Task: estimate the G0W0 from HSE06 result for Tl2TeBr2Cl4 (I4/m).
Answer: minimum direct G0W0 band gap (HSE06 starting point) 4.11 eV and minimum direct gap minus fundamental gap (G0W0 on HSE06) 0.34 eV

Task: estimate the G0W0 from HSE06 result for ordered PdSe1.5S0.5 (P21) (start: HSE06).
Answer: minimum direct G0W0 band gap (HSE06 starting point) 1.47 eV and minimum direct gap minus fundamental gap (G0W0 on HSE06) 0.63 eV

Q: What does G0W0 from HSE06 give for PaCI (P4/nmm) (start: HSE06)?
A: The minimum direct G0W0 band gap (HSE06 starting point) is 2.26 eV and the minimum direct gap minus fundamental gap (G0W0 on HSE06) is 0.43 eV.

Q: What does G0W0 from HSE06 give for In3SbSeS2 (P3m1) (start: HSE06)?
A: The minimum direct G0W0 band gap (HSE06 starting point) is 0.38 eV and the minimum direct gap minus fundamental gap (G0W0 on HSE06) is 0.00 eV.

Q: What does G0W0 from HSE06 give for KCaBi (P4/nmm) (start: HSE06)?
A: The minimum direct G0W0 band gap (HSE06 starting point) is 2.08 eV and the minimum direct gap minus fundamental gap (G0W0 on HSE06) is 0.12 eV.

Q: What does G0W0 from HSE06 give for LiTaIrIn (F-43m) (start: HSE06)?
A: The minimum direct G0W0 band gap (HSE06 starting point) is 1.84 eV and the minimum direct gap minus fundamental gap (G0W0 on HSE06) is 0.58 eV.

Task: estimate the G0W0 from HSE06 result for Cs3Pb2F9 (R3m).
Answer: minimum direct G0W0 band gap (HSE06 starting point) 4.95 eV and minimum direct gap minus fundamental gap (G0W0 on HSE06) 0.03 eV

Q: What does G0W0 from HSE06 give for K3VO4 (I-42m)?
A: The minimum direct G0W0 band gap (HSE06 starting point) is 6.96 eV and the minimum direct gap minus fundamental gap (G0W0 on HSE06) is 0.23 eV.

Task: estimate the G0W0 from HSE06 result for Li3Y2P3 (R-3m) (start: HSE06).
Answer: minimum direct G0W0 band gap (HSE06 starting point) 1.70 eV and minimum direct gap minus fundamental gap (G0W0 on HSE06) 1.07 eV

Q: What does G0W0 from HSE06 give for ZnGe5As2 (P-4m2) (start: HSE06)?
A: The minimum direct G0W0 band gap (HSE06 starting point) is 0.31 eV and the minimum direct gap minus fundamental gap (G0W0 on HSE06) is 0.00 eV.

Task: estimate the G0W0 from HSE06 result for SnP2S6 (R3) (start: HSE06).
Answer: minimum direct G0W0 band gap (HSE06 starting point) 2.76 eV and minimum direct gap minus fundamental gap (G0W0 on HSE06) 0.24 eV

Q: What does G0W0 from HSE06 give for CsAuSe (Cmcm)?
A: The minimum direct G0W0 band gap (HSE06 starting point) is 3.82 eV and the minimum direct gap minus fundamental gap (G0W0 on HSE06) is 0.30 eV.

Q: What does G0W0 from HSE06 give for K3HgCl3 (Pm-3m)?
A: The minimum direct G0W0 band gap (HSE06 starting point) is 6.12 eV and the minimum direct gap minus fundamental gap (G0W0 on HSE06) is 0.16 eV.

Q: What does G0W0 from HSE06 give for RbYCdO3 (Cmcm) (start: HSE06)?
A: The minimum direct G0W0 band gap (HSE06 starting point) is 4.70 eV and the minimum direct gap minus fundamental gap (G0W0 on HSE06) is 0.16 eV.

Task: estimate the G0W0 from HSE06 result for ordered GeSe0.5S1.5 (C2) (start: HSE06).
Answer: minimum direct G0W0 band gap (HSE06 starting point) 4.15 eV and minimum direct gap minus fundamental gap (G0W0 on HSE06) 0.12 eV

Task: estimate the G0W0 from HSE06 result for Ca3SbCl3 (Pm-3m).
Answer: minimum direct G0W0 band gap (HSE06 starting point) 3.99 eV and minimum direct gap minus fundamental gap (G0W0 on HSE06) 0.00 eV

Q: What does G0W0 from HSE06 give for NaBaSeF (P4/nmm) (start: HSE06)?
A: The minimum direct G0W0 band gap (HSE06 starting point) is 5.03 eV and the minimum direct gap minus fundamental gap (G0W0 on HSE06) is 0.00 eV.

Task: estimate the G0W0 from HSE06 result for Rb2Ni3Se4 (Fmmm) (start: HSE06).
Answer: minimum direct G0W0 band gap (HSE06 starting point) 2.23 eV and minimum direct gap minus fundamental gap (G0W0 on HSE06) 0.22 eV

Q: What does G0W0 from HSE06 give for KSrBi (P4/nmm) (start: HSE06)?
A: The minimum direct G0W0 band gap (HSE06 starting point) is 1.79 eV and the minimum direct gap minus fundamental gap (G0W0 on HSE06) is 0.06 eV.

Q: What does G0W0 from HSE06 give for CsNaO (Cmcm) (start: HSE06)?
A: The minimum direct G0W0 band gap (HSE06 starting point) is 3.53 eV and the minimum direct gap minus fundamental gap (G0W0 on HSE06) is 0.29 eV.

Q: What does G0W0 from HSE06 give for Ba2MgH6 (P-3m1)?
A: The minimum direct G0W0 band gap (HSE06 starting point) is 5.20 eV and the minimum direct gap minus fundamental gap (G0W0 on HSE06) is 0.09 eV.

Q: What does G0W0 from HSE06 give for K2CS3·2H2O (P1)?
A: The minimum direct G0W0 band gap (HSE06 starting point) is 4.48 eV and the minimum direct gap minus fundamental gap (G0W0 on HSE06) is 0.02 eV.

Task: estimate the G0W0 from HSE06 result for La(SO4)I (P-1) (start: HSE06).
Answer: minimum direct G0W0 band gap (HSE06 starting point) 5.41 eV and minimum direct gap minus fundamental gap (G0W0 on HSE06) 0.06 eV

Q: What does G0W0 from HSE06 give for Na2CoH5 (P4/mmm) (start: HSE06)?
A: The minimum direct G0W0 band gap (HSE06 starting point) is 3.89 eV and the minimum direct gap minus fundamental gap (G0W0 on HSE06) is 0.13 eV.

Task: estimate the G0W0 from HSE06 result for Rb2PH2 (Cm) (start: HSE06).
Answer: minimum direct G0W0 band gap (HSE06 starting point) 3.15 eV and minimum direct gap minus fundamental gap (G0W0 on HSE06) 0.00 eV

Task: estimate the G0W0 from HSE06 result for RbCdSb (P-6m2) (start: HSE06).
Answer: minimum direct G0W0 band gap (HSE06 starting point) 0.89 eV and minimum direct gap minus fundamental gap (G0W0 on HSE06) 0.13 eV

Q: What does G0W0 from HSE06 give for rhodium orthovanadate (Cmm2) (start: HSE06)?
A: The minimum direct G0W0 band gap (HSE06 starting point) is 1.08 eV.

Q: What does G0W0 from HSE06 give for NaYCdO3 (C2/m) (start: HSE06)?
A: The minimum direct G0W0 band gap (HSE06 starting point) is 4.61 eV and the minimum direct gap minus fundamental gap (G0W0 on HSE06) is 0.07 eV.

Q: What does G0W0 from HSE06 give for dirubidium peroxide (Cmce) (start: HSE06)?
A: The minimum direct G0W0 band gap (HSE06 starting point) is 5.20 eV and the minimum direct gap minus fundamental gap (G0W0 on HSE06) is 0.00 eV.

Q: What does G0W0 from HSE06 give for ordered Rb0.5K0.25Na0.25S (C2)?
A: The minimum direct G0W0 band gap (HSE06 starting point) is 4.61 eV and the minimum direct gap minus fundamental gap (G0W0 on HSE06) is 0.05 eV.

Q: What does G0W0 from HSE06 give for ThZrCl8 (I-4) (start: HSE06)?
A: The minimum direct G0W0 band gap (HSE06 starting point) is 5.31 eV and the minimum direct gap minus fundamental gap (G0W0 on HSE06) is 0.20 eV.

Task: estimate the G0W0 from HSE06 result for Rb3SbO2Cl4 (P4/mbm) (start: HSE06).
Answer: minimum direct G0W0 band gap (HSE06 starting point) 3.93 eV and minimum direct gap minus fundamental gap (G0W0 on HSE06) 0.07 eV